Simulation summary

compound; symmetry; theory; remark; mixing energy relative to ZnCdGe₂As₄ and ZnCdSn₂As₄ in the P1 structure [meV atom⁻¹]
ZnCdSnGeAs₄; P1; HSE06; doubtful: it includes the strain energy of another functional's geometry; 6.229